Compound; Theory; ε_d of occupied Nb states [eV]
β-niobium subcarbide; r²SCAN; -2.48